| Compound | Space group | System | Functional | Remark | Result |
|---|---|---|---|---|---|
| monoclinic ZrO2 | P21/c | Y on Zr's site, charge 0, spin 1/2, about C1 symmetry, nucleus: O with 3 Zr at 2.06 to 2.18 Å, 2.68 Å from the atom with the most spin | DD-PBE0 on HSE06 geometries | a lower, rearranged state exists; the sign means little, as η is near 1 | eQV_zz/h at the ¹⁷O nucleus 0.98 MHz |
| monoclinic hafnia | P2_1/c, no. 14 | aluminum–tungsten complex (Al_Hf–W_Hf), charge -2, spin 3/2, about C1 symmetry, nucleus: O with 3 Hf at 2.14 to 2.27 Å and 1 W at 2.20 Å, 2.2 Å from the atom with the most spin | r2SCAN on HSE06 geometries | - | eQV_zz/h at the ¹⁷O nucleus -1.10 MHz; spin density integrated over the atom's Voronoi cell 0.087 electrons |
| α-aluminum oxide | - | nitrogen–zirconium complex (N_O–Zr_Al), charge -1, spin 1/2, about C1 symmetry, nucleus: O with 3 Al at 1.81 to 2.04 Å and 1 Zr at 2.22 Å, 2.22 Å from the atom with the most spin | DD-PBE0 on HSE06 geometries | the sign means little, as η is near 1 | eQV_zz/h at the ¹⁷O nucleus 2.55 MHz |
| α-quartz GeO2 | P3121 | Al on Ge's site next to Si on Ge's site, charge +1, spin 1, about C1 symmetry, nucleus: O with 1 Al at 1.68 Å and 1 Ge at 1.73 Å, 2.95 Å from the atom with the most spin | r2SCAN on HSE06 geometries | - | eQV_zz/h at the ¹⁷O nucleus -4.62 MHz; spin density integrated over the atom's Voronoi cell 0.158 electrons |
| low quartz (silica) | - | cadmium-on-silicon substitution, charge -1, spin 1/2, about C1 symmetry, nucleus: O with 1 Si at 1.57 Å and 1 Cd at 2.05 Å, 2.97 Å from the atom with the most spin | PBEsol on HSE06 geometries | the sign means little, as η is near 1 | eQV_zz/h at the ¹⁷O nucleus 0.60 MHz |
| periclase (magnesium oxide) | - | boron–scandium complex (B_Mg–Sc_Mg), charge -1, spin 1/2, about Cs symmetry, nucleus: O with 5 Mg at 2.05 to 2.21 Å and 1 Sc at 2.13 Å, 2.96 Å from the atom with the most spin | r2SCAN on HSE06 geometries | - | eQV_zz/h at the ¹⁷O nucleus -1.25 MHz; spin density integrated over the atom's Voronoi cell 0.033 electrons |
| wurtzite ZnO | P63mc | Bi on Zn's site, charge +2, spin 1/2, about C3v symmetry, nucleus: O with 3 Zn at 2.05 to 2.08 Å and 1 Bi at 2.10 Å, with the most spin, mean of 3 alike | r2SCAN on HSE06 geometries | - | eQV_zz/h at the ¹⁷O nucleus -4.05 MHz; spin density integrated over the atom's Voronoi cell 0.175 electrons |
| hafnon (hafnium silicate) | - | phosphorus–titanium complex (P_Si–Ti_Hf), charge 0, spin 1/2, about C2v symmetry, nucleus: O with 1 P at 1.52 Å, 1 Hf at 2.16 Å and 1 Ti at 2.62 Å, 2.62 Å from the atom with the most spin, mean of 2 alike | r2SCAN on HSE06 geometries | - | eQV_zz/h at the ¹⁷O nucleus -5.75 MHz; spin density integrated over the atom's Voronoi cell 0.011 electrons |